First-principles data

Crystal  Space group  System  Method  Remark  Result
In2Sb2S3Se3  R3m  on the lattice of Bi2Sb2S3Se3  DD-RSH-CAM  -  calculated smallest direct gap 1.562 eV
Mg2CdSc6Zn3  Cmmm  -  PET-OMat-S (machine-learned potential)  without LO-TO splitting  highest zone-center phonon frequency 252 cm-1